Simulation summary

compound  space group  case  method  remark  transition level above the bulk valence band (0/-1, in the bulk) [eV]
Si  Fd3̄m, no. 227  interstitial Hf at the perfect screw dislocation, Burgers vector 1/2⟨110⟩, line along ⟨110⟩, core structure: glide set, reconstructed with a double period, one defect per 15.4 Å of line  HSE06 on r2SCAN geometries  not checked against measurements  1.10